Relaxed structures from a DFT study of these cases:
- C on N's site with added H near the interface of pseudomorphic Al0.25Ga0.75N on GaN(0001)
- C on N's site near the interface of pseudomorphic Al0.25Ga0.75N on GaN(0001)

They can include metastable forms and reference structures, such as a clean host or a free molecule. Learned potentials proposed many of the starting structures, and made any amorphous part.

A periodic cell (Al20CGa140N159, charge +2, net moment 1 μB), relaxed in HSE06:
320
Lattice="12.7344 0 0 0 11.0283 0 0 0 25.7721" pbc="T T T"
N 0 1.84 0.712
N 3.183 1.838 0.669
N 6.366 1.84 0.713
N 9.55 1.838 0.669
N 1.59 4.594 0.713
N 4.776 4.594 0.713
N 7.956 4.594 0.713
N 11.144 4.594 0.712
N 0 7.352 0.669
N 3.183 7.355 0.714
N 6.367 7.353 0.669
N 9.55 7.354 0.712
N 1.593 10.109 0.713
N 4.773 10.109 0.713
N 7.96 10.108 0.713
N 11.14 10.108 0.713
Ga 1.597 0.922 1.333
Ga 4.771 0.922 1.334
Ga 7.964 0.922 1.333
Ga 11.139 0.922 1.333
Ga 0.001 3.676 1.345
Ga 3.184 3.671 1.334
Ga 6.368 3.676 1.346
Ga 9.552 3.671 1.333
Ga 1.588 6.436 1.333
Ga 4.781 6.436 1.333
Ga 7.955 6.436 1.333
Ga 11.148 6.436 1.332
Ga 0.001 9.185 1.333
Ga 3.184 9.191 1.346
Ga 6.368 9.185 1.333
Ga 9.552 9.19 1.346
N 1.591 0.921 3.292
N 4.771 0.921 3.293
N 7.958 0.921 3.292
N 11.138 0.921 3.292
N 3.181 3.675 3.293
N 6.364 3.677 3.3
N 9.548 3.675 3.291
N 12.732 3.677 3.299
N 1.587 6.435 3.292
N 4.775 6.435 3.292
N 7.954 6.435 3.291
N 11.142 6.435 3.291
N 3.181 9.192 3.3
N 6.364 9.189 3.292
N 9.548 9.191 3.299
N 12.732 9.189 3.291
Ga 3.179 1.839 3.935
Ga 6.362 1.838 3.931
Ga 9.546 1.84 3.933
Ga 12.729 1.838 3.93
Ga 1.588 4.597 3.93
Ga 4.769 4.597 3.931
Ga 7.955 4.597 3.93
Ga 11.137 4.597 3.929
Ga 3.179 7.353 3.93
Ga 6.362 7.354 3.933
Ga 9.546 7.352 3.929
Ga 12.729 7.354 3.932
Ga 1.586 10.111 3.93
Ga 4.771 10.112 3.931
Ga 7.953 10.111 3.93
Ga 11.138 10.111 3.929
N 3.182 1.84 5.888
N 6.365 1.839 5.885
N 9.549 1.84 5.885
N 12.733 1.839 5.885
N 1.591 4.597 5.885
N 4.773 4.597 5.885
N 7.958 4.597 5.883
N 11.14 4.597 5.883
N 3.182 7.354 5.884
N 6.365 7.354 5.885
N 9.549 7.353 5.883
N 12.732 7.354 5.885
N 1.589 10.111 5.885
N 4.774 10.112 5.886
N 7.957 10.111 5.884
N 11.141 10.111 5.883
Ga 1.591 0.92 6.525
Ga 4.776 0.92 6.525
Ga 7.959 0.92 6.524
Ga 11.142 0.92 6.523
Ga -0.001 3.678 6.522
Ga 3.184 3.678 6.525
Ga 6.368 3.678 6.523
Ga 9.551 3.678 6.524
Ga 1.592 6.435 6.523
Ga 4.776 6.435 6.523
Ga 7.96 6.434 6.524
Ga 11.142 6.434 6.523
Ga -0.001 9.191 6.523
Ga 3.184 9.191 6.523
Ga 6.368 9.192 6.524
Ga 9.551 9.191 6.523
N 1.59 0.921 8.48
N 4.773 0.922 8.481
N 7.957 0.921 8.476
N 11.14 0.92 8.475
N 3.182 3.679 8.48
N 6.367 3.678 8.478
N 9.549 3.678 8.475
N 12.732 3.678 8.477
N 1.59 6.436 8.475
N 4.774 6.437 8.475
N 7.958 6.435 8.475
N 11.14 6.435 8.475
N 3.182 9.192 8.478
N 6.366 9.193 8.476
N 9.549 9.192 8.477
N 12.731 9.192 8.475
Ga 3.18 1.841 9.111
Ga 6.367 1.84 9.112
Ga 9.548 1.841 9.112
Ga 12.728 1.84 9.111
Ga 1.587 4.6 9.111
Ga 4.775 4.601 9.11
Ga 7.96 4.599 9.115
Ga 11.138 4.598 9.115
Ga 3.181 7.353 9.114
Ga 6.367 7.355 9.112
Ga 9.549 7.353 9.115
Ga 12.73 7.354 9.112
Ga 1.587 10.108 9.111
Ga 4.774 10.11 9.112
Ga 7.956 10.112 9.115
Ga 11.14 10.111 9.114
N 3.18 1.842 11.079
N 6.368 1.84 11.071
N 9.549 1.841 11.064
N 12.728 1.838 11.069
N 1.589 4.602 11.068
N 4.777 4.604 11.068
N 7.961 4.599 11.07
N 11.139 4.597 11.069
N 3.182 7.352 11.069
N 6.368 7.356 11.064
N 9.55 7.351 11.069
N 12.731 7.353 11.063
N 1.585 10.108 11.069
N 4.776 10.111 11.072
N 7.955 10.113 11.07
N 11.142 10.112 11.069
Ga 1.578 0.914 11.685
Ga 4.781 0.918 11.685
Ga 7.964 0.921 11.707
Ga 11.135 0.919 11.707
Ga 3.183 3.694 11.682
Ga 6.37 3.682 11.695
Ga 9.55 3.676 11.708
Ga 12.73 3.679 11.697
Ga 1.586 6.441 11.707
Ga 4.778 6.443 11.706
Ga 7.958 6.437 11.708
Ga 11.141 6.435 11.708
Ga 3.18 9.19 11.696
Ga 6.37 9.189 11.707
Ga 9.549 9.19 11.697
Ga 12.727 9.186 11.707
N 0.002 3.675 13.647
N 6.369 3.68 13.646
N 3.181 9.194 13.647
N 9.547 9.191 13.645
N 1.611 0.931 13.666
N 4.749 0.939 13.675
N 7.987 0.939 13.669
N 11.11 0.934 13.668
N 9.552 3.642 13.668
N 3.187 3.661 13.661
N 11.17 6.448 13.667
N 1.561 6.454 13.668
N 4.806 6.46 13.666
N 7.928 6.453 13.668
N 6.365 9.163 13.669
N 12.728 9.153 13.666
Al 3.177 1.851 14.11
Ga 6.378 1.85 14.279
Al 9.551 1.84 14.268
Ga 12.721 1.841 14.286
Ga 1.583 4.603 14.281
Ga 4.791 4.612 14.281
Ga 7.964 4.6 14.285
Ga 11.143 4.595 14.287
Al 12.728 7.349 14.27
Ga 3.183 7.355 14.285
Al 6.371 7.358 14.268
Ga 9.551 7.354 14.286
Ga 1.584 10.093 14.287
Ga 4.771 10.102 14.278
Ga 7.962 10.111 14.284
Ga 11.136 10.106 14.286
N 9.551 1.841 16.165
C 3.123 1.854 16.25
N 6.378 1.883 16.24
N 12.72 1.861 16.242
N 1.571 4.579 16.24
N 4.841 4.621 16.238
N 7.939 4.58 16.242
N 11.182 4.568 16.243
N 12.726 7.334 16.165
N 3.187 7.389 16.243
N 6.377 7.365 16.164
N 9.553 7.384 16.243
N 1.594 10.043 16.241
N 4.739 10.094 16.241
N 7.989 10.097 16.244
N 11.105 10.086 16.243
Al 0.007 3.666 16.849
Al 6.382 3.694 16.849
Ga 7.959 6.438 16.85
Al 9.549 9.184 16.846
Ga 1.526 0.838 16.868
Ga 4.891 0.866 16.898
Ga 7.991 0.921 16.855
Ga 11.121 0.912 16.853
Ga 9.558 3.669 16.851
Ga 3.232 3.776 16.862
Ga 11.146 6.425 16.85
Ga 1.582 6.45 16.852
Ga 4.797 6.469 16.853
Al 3.17 9.184 16.851
Ga 6.386 9.175 16.855
Ga 12.709 9.153 16.853
N 0.002 3.671 18.737
N 6.369 3.68 18.738
N 3.179 9.189 18.739
N 9.545 9.189 18.737
N 1.61 0.923 18.818
N 4.746 0.937 18.812
N 7.988 0.939 18.806
N 11.104 0.934 18.806
N 3.19 3.647 18.808
N 9.551 3.637 18.806
N 11.172 6.447 18.806
N 1.558 6.451 18.805
N 4.809 6.457 18.808
N 7.925 6.453 18.805
N 12.726 9.145 18.808
N 6.364 9.156 18.806
Al 3.171 1.839 19.403
Al 9.55 1.839 19.415
Ga 12.721 1.845 19.419
Ga 6.381 1.861 19.426
Ga 1.576 4.594 19.415
Ga 4.796 4.601 19.423
Ga 7.959 4.596 19.414
Ga 11.148 4.589 19.413
Al 12.728 7.346 19.414
Ga 3.182 7.356 19.416
Al 6.37 7.353 19.415
Ga 9.551 7.359 19.413
Ga 1.589 10.088 19.425
Ga 4.761 10.087 19.425
Ga 7.966 10.105 19.417
Ga 11.13 10.101 19.416
N 3.181 1.838 21.291
N 9.548 1.837 21.302
N -0.001 7.349 21.302
N 6.366 7.354 21.302
N 6.365 1.876 21.373
N 12.732 1.874 21.372
N 1.56 4.575 21.368
N 4.808 4.577 21.373
N 7.926 4.577 21.37
N 11.174 4.575 21.369
N 3.182 7.389 21.371
N 9.55 7.389 21.37
N 1.621 10.087 21.375
N 4.74 10.091 21.372
N 7.989 10.091 21.371
N 11.108 10.089 21.371
Ga 1.597 0.922 21.972
Ga 4.763 0.925 21.974
Ga 7.967 0.922 21.976
Ga 11.132 0.921 21.975
Ga 3.183 3.666 21.972
Al 6.368 3.679 21.978
Ga 9.55 3.667 21.974
Al 12.732 3.675 21.975
Ga 1.583 6.437 21.975
Ga 4.782 6.44 21.976
Ga 7.952 6.438 21.974
Ga 11.148 6.435 21.973
Al 3.18 9.188 21.979
Ga 6.367 9.181 21.976
Al 9.549 9.188 21.975
Ga 12.729 9.178 21.976
N 1.625 0.939 23.929
N 4.738 0.939 23.929
N 7.99 0.939 23.932
N 11.106 0.938 23.931
N 3.182 3.636 23.929
N 9.549 3.637 23.931
N -0.001 3.676 23.868
N 6.366 3.676 23.87
N 1.556 6.452 23.931
N 4.808 6.453 23.932
N 7.923 6.453 23.931
N 11.175 6.452 23.93
N 3.182 9.19 23.871
N 6.364 9.151 23.932
N 9.548 9.19 23.869
N 12.732 9.15 23.932
Al 3.181 1.838 24.539
Ga 6.365 1.843 24.529
Al 9.549 1.838 24.539
Ga 12.732 1.842 24.528
Ga 1.586 4.592 24.528
Ga 4.777 4.593 24.529
Ga 7.954 4.593 24.529
Ga 11.145 4.593 24.528
Ga 3.181 7.356 24.53
Al 6.365 7.352 24.539
Ga 9.549 7.357 24.528
Al 12.732 7.351 24.538
Ga 1.593 10.107 24.529
Ga 4.769 10.107 24.529
Ga 7.961 10.107 24.529
Ga 11.136 10.107 24.529

A periodic cell (Al20CGa140HN159), relaxed in r2SCAN:
321
Lattice="12.7344 0 0 0 11.0283 0 0 0 25.7721" pbc="T T T"
N 0.001 1.839 0.715
N 3.185 1.837 0.669
N 6.37 1.839 0.715
N 9.553 1.837 0.669
N 1.591 4.593 0.715
N 4.779 4.593 0.715
N 7.959 4.593 0.714
N 11.145 4.593 0.714
N 0.001 7.35 0.672
N 3.185 7.352 0.718
N 6.369 7.351 0.67
N 9.552 7.353 0.714
N 1.595 10.107 0.716
N 4.776 10.107 0.717
N 7.963 10.107 0.715
N 11.142 10.108 0.716
Ga 1.599 0.921 1.339
Ga 4.772 0.921 1.339
Ga 7.966 0.921 1.339
Ga 11.139 0.921 1.34
Ga 3.185 3.669 1.338
Ga 9.552 3.669 1.339
Ga 1.587 6.434 1.341
Ga 4.782 6.435 1.34
Ga 7.955 6.435 1.339
Ga 11.148 6.435 1.34
Ga 0.001 9.183 1.339
Ga 6.369 9.183 1.34
Ga 0.001 3.675 1.351
Ga 6.369 3.675 1.35
Ga 3.185 9.189 1.351
Ga 9.552 9.189 1.351
N 1.592 0.92 3.293
N 4.772 0.92 3.293
N 7.96 0.92 3.293
N 11.139 0.92 3.294
N 3.182 3.674 3.293
N 6.366 3.676 3.3
N 9.549 3.674 3.293
N 12.733 3.676 3.301
N 1.589 6.434 3.294
N 4.777 6.434 3.294
N 7.956 6.435 3.293
N 11.143 6.434 3.293
N 3.183 9.19 3.301
N 6.366 9.188 3.294
N 9.55 9.19 3.301
N 12.733 9.188 3.293
Ga -0.001 1.837 3.93
Ga 3.183 1.838 3.933
Ga 6.366 1.837 3.929
Ga 9.549 1.838 3.933
Ga 1.591 4.596 3.93
Ga 4.774 4.596 3.929
Ga 7.958 4.596 3.929
Ga 11.14 4.596 3.93
Ga 3.183 7.351 3.929
Ga 6.366 7.352 3.934
Ga 9.549 7.351 3.93
Ga 12.733 7.352 3.933
Ga 1.59 10.11 3.93
Ga 4.775 10.11 3.93
Ga 7.957 10.11 3.93
Ga 11.142 10.11 3.93
N 3.18 1.839 5.885
N 6.363 1.839 5.883
N 9.547 1.84 5.885
N 12.73 1.839 5.884
N 1.589 4.597 5.884
N 4.772 4.597 5.883
N 7.955 4.597 5.883
N 11.138 4.598 5.883
N 3.181 7.353 5.883
N 6.364 7.353 5.886
N 9.547 7.353 5.884
N 12.731 7.354 5.884
N 1.588 10.111 5.883
N 4.773 10.11 5.884
N 7.955 10.11 5.883
N 11.139 10.111 5.884
Ga 1.588 0.92 6.52
Ga 4.772 0.92 6.52
Ga 7.954 0.92 6.519
Ga 11.138 0.92 6.519
Ga 3.181 3.678 6.518
Ga 6.364 3.678 6.519
Ga 9.546 3.679 6.518
Ga 12.73 3.678 6.518
Ga 1.589 6.436 6.519
Ga 4.771 6.435 6.521
Ga 7.955 6.434 6.521
Ga 11.138 6.436 6.52
Ga 3.18 9.191 6.519
Ga 6.364 9.191 6.521
Ga 9.546 9.192 6.52
Ga 12.731 9.192 6.519
N 1.584 0.921 8.473
N 4.77 0.92 8.472
N 7.951 0.92 8.471
N 11.134 0.921 8.473
N 3.179 3.679 8.47
N 6.362 3.679 8.473
N 9.542 3.68 8.47
N 12.727 3.681 8.473
N 1.587 6.439 8.471
N 4.77 6.436 8.474
N 7.953 6.435 8.475
N 11.136 6.439 8.472
N 3.179 9.191 8.474
N 6.362 9.192 8.473
N 9.543 9.193 8.475
N 12.729 9.192 8.471
Ga 3.178 1.841 9.106
Ga 6.361 1.84 9.108
Ga 9.54 1.842 9.103
Ga 12.726 1.841 9.104
Ga 1.589 4.602 9.102
Ga 4.769 4.599 9.109
Ga 7.952 4.598 9.112
Ga 11.131 4.602 9.104
Ga 3.179 7.354 9.113
Ga 6.361 7.354 9.111
Ga 9.543 7.354 9.111
Ga 12.729 7.355 9.109
Ga 1.586 10.11 9.107
Ga 4.771 10.11 9.109
Ga 7.951 10.113 9.112
Ga 11.138 10.11 9.107
N 3.174 1.84 11.056
N 6.36 1.841 11.06
N 9.535 1.845 11.053
N 12.719 1.845 11.06
N 1.589 4.607 11.052
N 4.767 4.6 11.061
N 7.95 4.6 11.068
N 11.124 4.608 11.057
N 3.179 7.353 11.069
N 6.361 7.355 11.063
N 9.541 7.355 11.067
N 12.728 7.357 11.062
N 1.584 10.109 11.061
N 4.772 10.108 11.061
N 7.949 10.114 11.067
N 11.138 10.109 11.061
Ga 1.58 0.92 11.686
Ga 4.769 0.919 11.695
Ga 7.948 0.924 11.705
Ga 11.12 0.92 11.68
Ga 3.175 3.681 11.697
Ga 6.356 3.678 11.697
Ga 9.54 3.679 11.702
Ga 12.725 3.698 11.667
Ga 1.584 6.439 11.706
Ga 4.771 6.434 11.709
Ga 7.949 6.437 11.707
Ga 11.135 6.444 11.703
Ga 3.18 9.194 11.698
Ga 6.36 9.19 11.709
Ga 9.542 9.194 11.694
Ga 12.73 9.192 11.706
N 1.58 0.938 13.642
N 4.74 0.93 13.64
N 11.077 0.934 13.638
N 3.168 3.65 13.644
N 6.354 3.677 13.644
N 12.717 3.713 13.608
N 3.178 9.196 13.648
N 9.545 9.197 13.643
N 7.977 0.941 13.664
N 9.54 3.646 13.664
N 4.802 6.45 13.667
N 1.553 6.459 13.666
N 7.922 6.453 13.667
N 11.164 6.467 13.662
N 6.363 9.154 13.668
N 12.73 9.161 13.67
Al 3.164 1.832 14.249
Ga 12.684 1.869 14.164
Ga 6.349 1.837 14.283
Al 9.532 1.843 14.264
Ga 1.587 4.599 14.284
Ga 4.757 4.589 14.294
Ga 7.943 4.596 14.284
Ga 11.125 4.615 14.273
Ga 3.181 7.35 14.278
Al 6.361 7.352 14.274
Ga 9.54 7.361 14.282
Al 12.729 7.358 14.272
Ga 1.588 10.119 14.283
Ga 4.773 10.116 14.292
Ga 7.951 10.114 14.283
Ga 11.137 10.113 14.275
N 12.555 2.035 16.128
C 3.174 1.831 16.185
N 9.557 1.843 16.162
N 6.399 1.873 16.24
N 1.536 4.604 16.243
N 4.802 4.579 16.249
N 7.918 4.579 16.242
N 11.124 4.631 16.233
N 3.197 7.349 16.237
N 6.374 7.347 16.168
N 9.539 7.408 16.24
N 12.723 7.355 16.169
N 7.998 10.098 16.241
N 11.124 10.1 16.24
H 0.82 1.861 16.261
N 1.641 9.991 16.252
N 4.767 10.063 16.252
Ga 4.798 0.933 16.848
Ga 7.973 0.925 16.847
Al 6.357 3.672 16.843
Ga 9.535 3.676 16.844
Al 12.681 3.797 16.846
Ga 1.583 6.443 16.849
Ga 4.797 6.415 16.849
Ga 7.952 6.436 16.847
Ga 11.127 6.469 16.849
Al 3.234 9.115 16.845
Ga 6.383 9.175 16.85
Al 9.55 9.2 16.843
Ga 11.114 0.914 16.851
Ga 3.165 3.647 16.867
Ga 12.727 9.165 16.864
Ga 1.997 0.641 17.041
N 0 3.679 18.729
N 6.37 3.672 18.74
N 3.193 9.18 18.742
N 9.56 9.193 18.736
N 4.77 0.926 18.836
N 8.007 0.936 18.807
N 11.124 0.938 18.798
N 9.553 3.636 18.803
N 3.183 3.652 18.845
N 7.932 6.45 18.806
N 1.559 6.456 18.811
N 4.818 6.45 18.81
N 11.175 6.452 18.808
N 0 9.143 18.819
N 6.38 9.146 18.81
N 1.642 0.889 18.89
Ga 0.009 1.845 19.405
Al 3.217 1.849 19.436
Ga 6.383 1.841 19.421
Al 9.559 1.839 19.41
Ga 1.591 4.596 19.422
Ga 4.786 4.592 19.42
Ga 7.953 4.589 19.411
Ga 11.143 4.592 19.416
Al -0.001 7.343 19.419
Ga 3.193 7.345 19.42
Al 6.375 7.349 19.413
Ga 9.551 7.36 19.415
Ga 4.786 10.1 19.422
Ga 7.971 10.106 19.413
Ga 11.142 10.104 19.419
Ga 1.6 10.05 19.473
N 3.195 1.836 21.32
N 9.561 1.835 21.298
N 0.002 7.348 21.307
N 6.374 7.349 21.303
N 0.009 1.874 21.364
N 6.38 1.875 21.38
N 1.559 4.576 21.379
N 4.818 4.575 21.38
N 7.932 4.574 21.37
N 11.179 4.573 21.371
N 3.189 7.383 21.377
N 9.555 7.39 21.372
N 1.63 10.072 21.407
N 4.748 10.082 21.381
N 7.999 10.089 21.371
N 11.116 10.089 21.373
Ga 1.607 0.919 21.978
Ga 4.782 0.917 21.981
Ga 7.975 0.92 21.977
Ga 11.145 0.922 21.976
Al 0.004 3.674 21.978
Ga 3.189 3.671 21.98
Al 6.374 3.674 21.981
Ga 9.554 3.665 21.975
Ga 1.588 6.434 21.982
Ga 4.79 6.433 21.98
Ga 7.957 6.434 21.976
Ga 11.151 6.433 21.978
Al 3.196 9.179 21.994
Ga 6.375 9.179 21.979
Al 9.555 9.189 21.978
Ga 12.731 9.173 21.992
N 1.63 0.936 23.934
N 4.747 0.936 23.936
N 8 0.937 23.933
N 11.113 0.937 23.931
N 3.187 3.635 23.935
N 9.554 3.633 23.931
N 0.002 3.672 23.869
N 6.372 3.674 23.872
N 11.18 6.45 23.933
N 1.56 6.452 23.937
N 4.814 6.452 23.936
N 7.928 6.451 23.932
N 0 9.146 23.942
N 6.373 9.147 23.934
N 3.19 9.185 23.881
N 9.555 9.188 23.869
Ga 0.004 1.84 24.537
Al 3.188 1.836 24.543
Ga 6.373 1.84 24.536
Al 9.555 1.836 24.544
Ga 1.591 4.59 24.536
Ga 4.783 4.591 24.536
Ga 7.959 4.591 24.535
Ga 11.149 4.59 24.535
Al 0.002 7.348 24.549
Ga 3.188 7.352 24.541
Al 6.372 7.35 24.545
Ga 9.554 7.354 24.535
Ga 1.599 10.104 24.537
Ga 4.778 10.105 24.539
Ga 7.967 10.105 24.536
Ga 11.14 10.106 24.538

A periodic cell (Al20CGa140HN159, charge +1, net moment 1 μB), relaxed in r2SCAN:
321
Lattice="12.7344 0 0 0 11.0283 0 0 0 25.7721" pbc="T T T"
N 0.002 1.837 0.716
N 3.185 1.834 0.671
N 6.369 1.837 0.716
N 9.553 1.835 0.67
N 1.591 4.59 0.717
N 4.778 4.59 0.717
N 7.958 4.591 0.714
N 11.145 4.59 0.715
N 0.001 7.348 0.673
N 3.185 7.349 0.719
N 6.368 7.348 0.67
N 9.552 7.351 0.715
N 1.595 10.105 0.718
N 4.776 10.105 0.719
N 7.962 10.105 0.716
N 11.142 10.106 0.718
Ga 1.598 0.919 1.343
Ga 4.772 0.919 1.343
Ga 7.965 0.919 1.341
Ga 11.138 0.919 1.343
Ga 3.184 3.667 1.343
Ga 9.551 3.667 1.341
Ga 1.587 6.432 1.344
Ga 4.782 6.432 1.343
Ga 7.954 6.433 1.341
Ga 11.148 6.432 1.342
Ga 0.001 9.181 1.342
Ga 6.369 9.181 1.343
Ga 0 3.673 1.354
Ga 6.368 3.673 1.353
Ga 3.185 9.187 1.354
Ga 9.551 9.187 1.354
N 1.592 0.92 3.297
N 4.772 0.92 3.296
N 7.959 0.92 3.295
N 11.14 0.921 3.296
N 3.182 3.674 3.297
N 6.366 3.676 3.303
N 9.549 3.674 3.295
N 12.733 3.676 3.304
N 1.589 6.434 3.297
N 4.776 6.434 3.297
N 7.955 6.435 3.294
N 11.143 6.434 3.295
N -0.001 9.189 3.296
N 3.182 9.191 3.304
N 6.366 9.188 3.296
N 9.549 9.191 3.303
Ga 3.182 1.838 3.936
Ga 6.366 1.838 3.931
Ga 9.549 1.839 3.934
Ga 12.733 1.838 3.932
Ga 1.591 4.596 3.932
Ga 4.773 4.596 3.932
Ga 7.958 4.596 3.93
Ga 11.14 4.596 3.931
Ga 3.183 7.352 3.932
Ga 6.366 7.353 3.935
Ga 9.549 7.352 3.93
Ga 12.733 7.353 3.934
Ga 1.59 10.11 3.932
Ga 4.775 10.11 3.932
Ga 7.957 10.11 3.931
Ga 11.142 10.11 3.931
N 3.18 1.841 5.891
N 6.363 1.841 5.887
N 9.547 1.841 5.888
N 12.731 1.841 5.888
N 1.589 4.599 5.888
N 4.772 4.599 5.888
N 7.955 4.599 5.885
N 11.139 4.6 5.886
N 3.181 7.357 5.887
N 6.364 7.356 5.889
N 9.547 7.356 5.885
N 12.731 7.357 5.887
N 1.589 10.114 5.888
N 4.772 10.114 5.888
N 7.955 10.113 5.886
N 11.139 10.113 5.887
Ga 1.588 0.923 6.521
Ga 4.772 0.923 6.521
Ga 7.954 0.922 6.519
Ga 11.138 0.923 6.519
Ga 3.181 3.681 6.519
Ga 6.364 3.68 6.519
Ga 9.546 3.681 6.517
Ga 12.73 3.681 6.518
Ga 1.589 6.439 6.518
Ga 4.772 6.438 6.52
Ga 7.955 6.437 6.519
Ga 11.138 6.439 6.517
Ga 3.18 9.195 6.52
Ga 6.364 9.195 6.52
Ga 9.546 9.194 6.518
Ga 12.731 9.195 6.519
N 1.586 0.927 8.481
N 4.769 0.926 8.48
N 7.951 0.925 8.475
N 11.136 0.926 8.477
N 3.179 3.683 8.477
N 6.362 3.682 8.478
N 9.543 3.684 8.472
N 12.727 3.685 8.478
N 1.587 6.444 8.473
N 4.77 6.441 8.476
N 7.953 6.44 8.475
N 11.136 6.444 8.473
N 3.179 9.199 8.481
N 6.362 9.198 8.477
N 9.544 9.197 8.476
N 12.73 9.199 8.476
Ga 3.178 1.846 9.105
Ga 6.362 1.845 9.107
Ga 9.541 1.847 9.1
Ga 12.727 1.845 9.104
Ga 1.587 4.608 9.098
Ga 4.771 4.605 9.105
Ga 7.954 4.604 9.108
Ga 11.13 4.607 9.1
Ga 3.179 7.359 9.109
Ga 6.363 7.36 9.107
Ga 9.544 7.359 9.107
Ga 12.728 7.361 9.104
Ga 1.586 10.116 9.108
Ga 4.772 10.116 9.109
Ga 7.952 10.117 9.109
Ga 11.137 10.114 9.104
N 6.358 1.845 11.069
N 12.723 1.849 11.071
N 3.175 1.85 11.071
N 9.536 1.85 11.054
N 1.587 4.615 11.055
N 4.77 4.608 11.064
N 7.952 4.606 11.067
N 11.124 4.613 11.057
N 3.179 7.362 11.069
N 6.362 7.363 11.062
N 9.541 7.361 11.065
N 12.727 7.365 11.061
N 1.585 10.12 11.073
N 4.772 10.12 11.072
N 7.95 10.12 11.068
N 11.138 10.115 11.062
Ga 1.582 0.929 11.686
Ga 4.77 0.927 11.694
Ga 7.952 0.928 11.701
Ga 11.118 0.923 11.677
Ga 3.175 3.699 11.682
Ga 6.36 3.686 11.691
Ga 9.54 3.685 11.697
Ga 12.722 3.706 11.661
Ga 4.774 6.446 11.699
Ga 7.951 6.442 11.701
Ga 11.134 6.449 11.696
Ga 1.583 6.451 11.697
Ga 3.181 9.199 11.695
Ga 6.364 9.197 11.704
Ga 9.542 9.198 11.69
Ga 12.726 9.198 11.701
N 11.08 0.937 13.638
N 3.169 3.674 13.648
N 6.357 3.682 13.643
N 12.715 3.719 13.607
N 3.179 9.202 13.649
N 9.545 9.202 13.641
N 4.732 0.946 13.671
N 7.978 0.944 13.663
N 1.594 0.956 13.678
N 9.54 3.649 13.662
N 1.552 6.471 13.66
N 4.804 6.462 13.662
N 7.923 6.458 13.664
N 11.164 6.473 13.659
N 6.364 9.163 13.668
N 12.732 9.17 13.67
Al 3.17 1.878 14.2
Ga 12.674 1.879 14.166
Ga 6.364 1.847 14.283
Al 9.535 1.847 14.261
Ga 1.573 4.619 14.264
Ga 4.773 4.609 14.274
Ga 7.949 4.604 14.279
Ga 11.12 4.623 14.267
Ga 3.182 7.355 14.271
Al 6.366 7.359 14.267
Ga 9.54 7.366 14.277
Al 12.725 7.365 14.265
Ga 1.588 10.116 14.278
Ga 4.775 10.112 14.289
Ga 7.955 10.118 14.28
Ga 11.136 10.116 14.273
N 12.568 2.03 16.132
C 3.179 1.806 16.232
N 9.563 1.842 16.16
N 6.403 1.869 16.24
N 1.53 4.603 16.229
N 4.805 4.575 16.235
N 7.918 4.577 16.238
N 11.124 4.63 16.228
N 3.197 7.345 16.232
N 6.374 7.345 16.163
N 9.538 7.406 16.236
N 12.722 7.351 16.163
N 1.639 9.983 16.247
N 4.766 10.058 16.25
N 7.998 10.096 16.239
N 11.124 10.097 16.238
H 0.838 1.879 16.251
Ga 7.984 0.921 16.849
Ga 3.162 3.721 16.83
Al 6.366 3.668 16.841
Ga 9.535 3.675 16.843
Al 12.671 3.795 16.846
Ga 4.801 6.424 16.846
Ga 7.955 6.433 16.846
Ga 1.577 6.453 16.846
Ga 11.122 6.466 16.849
Al 3.234 9.107 16.847
Al 9.55 9.197 16.843
Ga 4.836 0.901 16.858
Ga 11.114 0.908 16.854
Ga 6.391 9.168 16.851
Ga 12.717 9.158 16.865
Ga 1.953 0.612 17.058
N 6.371 3.664 18.733
N 12.731 3.671 18.723
N 3.191 9.173 18.739
N 9.559 9.187 18.734
N 4.767 0.917 18.829
N 8.007 0.93 18.804
N 11.123 0.931 18.797
N 3.18 3.623 18.798
N 9.552 3.63 18.799
N 1.56 6.444 18.803
N 4.815 6.439 18.802
N 7.932 6.444 18.802
N 11.174 6.446 18.805
N 0 9.135 18.816
N 6.379 9.139 18.807
N 1.638 0.881 18.891
Al 3.216 1.83 19.44
Ga 6.389 1.836 19.423
Al 9.558 1.834 19.413
Ga 12.732 1.841 19.413
Ga 1.58 4.586 19.414
Ga 4.794 4.581 19.412
Ga 7.956 4.585 19.413
Ga 11.138 4.589 19.419
Ga 3.192 7.335 19.422
Al 6.376 7.341 19.415
Al 12.73 7.334 19.421
Ga 9.55 7.355 19.417
Ga 4.786 10.085 19.427
Ga 7.973 10.099 19.417
Ga 11.139 10.096 19.423
Ga 1.597 10.033 19.482
N 3.195 1.83 21.314
N 9.56 1.829 21.297
N 0.003 7.34 21.304
N 6.371 7.342 21.3
N 0.009 1.867 21.362
N 6.377 1.867 21.374
N 1.564 4.565 21.364
N 4.811 4.564 21.364
N 7.93 4.567 21.367
N 11.179 4.567 21.368
N 3.188 7.377 21.372
N 9.554 7.383 21.37
N 1.629 10.066 21.408
N 4.747 10.076 21.378
N 7.997 10.082 21.37
N 11.116 10.083 21.373
Ga 1.605 0.913 21.985
Ga 4.782 0.91 21.987
Ga 7.975 0.914 21.981
Ga 11.142 0.915 21.982
Al 0.003 3.667 21.979
Ga 3.188 3.662 21.986
Al 6.373 3.667 21.979
Ga 9.553 3.659 21.979
Ga 1.588 6.427 21.983
Ga 4.789 6.426 21.98
Ga 7.957 6.428 21.979
Ga 11.149 6.428 21.982
Al 3.196 9.172 21.998
Ga 6.376 9.171 21.983
Al 9.554 9.183 21.982
Ga 12.729 9.165 21.998
N 1.63 0.932 23.933
N 4.745 0.931 23.936
N 7.999 0.933 23.932
N 11.113 0.933 23.931
N 3.186 3.63 23.934
N 9.553 3.629 23.93
N 0.003 3.669 23.866
N 6.369 3.67 23.868
N 1.559 6.445 23.933
N 4.814 6.445 23.931
N 7.927 6.446 23.931
N 11.18 6.446 23.932
N 0 9.141 23.942
N 6.372 9.143 23.933
N 3.19 9.18 23.881
N 9.554 9.184 23.87
Ga 0.004 1.837 24.541
Al 3.188 1.831 24.548
Ga 6.372 1.837 24.539
Al 9.555 1.833 24.547
Ga 1.59 4.585 24.541
Ga 4.783 4.586 24.541
Ga 7.958 4.587 24.538
Ga 11.148 4.586 24.538
Ga 3.187 7.346 24.544
Al 6.371 7.345 24.547
Ga 9.553 7.351 24.539
Ga 1.599 10.099 24.542
Ga 4.778 10.1 24.544
Ga 7.967 10.101 24.54
Ga 11.139 10.102 24.543
Al 0.001 7.343 24.551
